r²SCAN+U predicts that Na9Co2O7 (Pca21) has an energy above the hull (EAH) of 9 meV per atom and a ρ_calc of 3.08 g/cm³.